DFT results

cyclo[C(O)CCH2CHCHCCHCH]* → cyclo[C(O)CCHCHCHCCHCH]* + H* on Rh(100) / RPBE//rev-vdW-DF2 / barrier height from the adsorbed reactant to the transition state 0.89 eV